Computed values

r²SCAN with a full core hole run on InGaZnO4 quenched into the amorphous state at 3 K ps⁻¹, O atom (neighbours Ga at 1.86 Å (which has 5 O), Zn at 1.88 Å (5 O), In at 2.10 Å (6 O), Zn at 2.15 Å (5 O)), defect-free, quenched sample 3, 1 eV broadening, energy scale calibrated to ZnO's measured peak (remark: not checked against measurements; a learned potential made the glass) finished: O K-edge σ_abs at peak 1 of 3 = 0.90 Mb, O K-edge XAS peak cross-section (peak 2 of 3) = 0.81 Mb, peak absorption cross section σ_peak at the oxygen K edge (3rd peak out of 3) = 0.98 Mb
r²SCAN with half a core hole run on amorphous In-Ga-Zn oxide (In:Ga:Zn = 5:1:3), O atom (neighbours Zn at 2.02 Å (which has 4 O), Zn at 2.04 Å (4 O), In at 2.18 Å (5 O), In at 2.21 Å (6 O)), defect-free, quenched sample 3, 1 eV broadening, energy scale calibrated to ZnO's measured peak (remark: not checked against measurements; a learned potential made the glass) finished: O K-edge σ_abs at peak 1 of 4 = 0.90 Mb, O K-edge XAS peak cross-section (peak 2 of 4) = 0.92 Mb, peak absorption cross section σ_peak at the oxygen K edge (3rd peak out of 4) = 0.78 Mb, oxygen K-edge X-ray absorption cross section at peak 4 of 4 = 0.58 Mb